1. AgSnSbS₄ (Imma, orthorhombic): DFT (r2SCAN) (remark: has imaginary modes; without LO-TO splitting) highest optical phonon frequency at Γ 311 cm-1